Task: estimate the DFT-LDA result for a (110) slab of full-Heusler MnCo2Si (t_film = 5.8 Å).
Answer: magnetization M 0.99 μB/atom

Task: estimate the PET-OMat-S (machine-learned potential) result for a (110) slab of cubic Co1 Hf1 Si1 (F-43m) (t_film = 4.0 Å).
Answer: surface formation energy 1.64 J/m²

Task: estimate the DFT (PBEsol) result for a neutral Bi-site vacancy (next to 4 Se and 2 Te) in a sheet of Bi1 Sb1 Se1 Te2 (20-atom supercell, referenced to the pure elements) (remark: doubtful: it includes the strain energy of another functional's geometry).
Answer: formation enthalpy 2.97 eV

Q: What does DFT (PBEsol) give for Al incorporated on the Co sublattice (next to 3 Co, 4 Ge, 3 Ru and 1 Si) in trigonal Co5 Ge2 Ru2 Si2 (P3m1) (20% Al substitution)?
A: The ΔV/V (per-atom volumes) is 4.525 %.

Q: What does r2SCAN meta-GGA give for a neutral Bi-on-Sb antisite (next to 3 Sb and 3 Te) in Ge2BiSb3Te8 (P1) (28-atom cell, from the pure elements) (remark: doubtful: it includes the strain energy of another functional's geometry)?
A: The formation enthalpy is -0.02 eV.

Task: estimate the DFT (PBE) result for orthorhombic Au1 Cu1 Hg1 I4 (P222).
Answer: average electron effective mass 0.14 m_e

Task: estimate the DFT (PBEsol) result for In substituting for Ti in BaSrTiSnO6 (I-4) (1 in 4) (remark: doubtful).
Answer: total magnetic moment per cell 0.443 μ_B and largest atomic spin magnetic moment 0.027 μ_B

Q: What does DFT (PBE) give for a (11-20) slab of trigonal Co1 Ni2 Si6 (P-3m1) (t_film = 5.7 Å)?
A: The surface formation energy is 1.47 J/m².